Cu$_{2}$CdGeTe$_{3}$S (Cm) / r²SCAN+rVV10 shifted to the HSE06 gap / theoretical absorption onset relative to the band gap 0.18 eV / direct-transition absorption onset at α = 10 × 10⁴ cm⁻¹ 1.65 eV / optical absorption coefficient for vertical transitions at a wavelength of 589 nm 31 per μm / theoretical maximum power conversion efficiency of a 0.5 μm thick solar cell from direct absorption 22.1 %
Hg3S2I2 (Imma) / r²SCAN+rVV10 shifted to the HSE06 gap / theoretical absorption onset relative to the band gap 0.26 eV / direct-transition absorption onset at α = 10 × 10⁴ cm⁻¹ 3.44 eV / optical absorption coefficient for vertical transitions at a wavelength of 589 nm 0.00 per μm / theoretical maximum power conversion efficiency of a 0.5 μm thick solar cell from direct absorption 8.3 %
LiTl$_{2}$SbO$_{6}$ (R3) / r²SCAN shifted to the HSE06 gap / theoretical absorption onset relative to the band gap 0.61 eV / direct-transition absorption onset at α = 10 × 10⁴ cm⁻¹ 3.14 eV / optical absorption coefficient for vertical transitions at a wavelength of 589 nm 0.13 per μm / theoretical maximum power conversion efficiency of a 0.5 μm thick solar cell from direct absorption 11.0 %
LiHgNpO$_{5}$ (C2/c) / r²SCAN shifted to the HSE06 gap / theoretical absorption onset relative to the band gap 0.11 eV / direct-transition absorption onset at α = 10 × 10⁴ cm⁻¹ 3.36 eV / optical absorption coefficient for vertical transitions at a wavelength of 589 nm 0.00 per μm / theoretical maximum power conversion efficiency of a 0.5 μm thick solar cell from direct absorption 6.3 %